Within DFT (PBE), the B1 lutetium monoselenide(110) surface (15.9 Å film) is found to have a density of states N(E) averaged over approximately E<sub>F</sub> ± 0.2 eV of 0.608 states/eV per atom.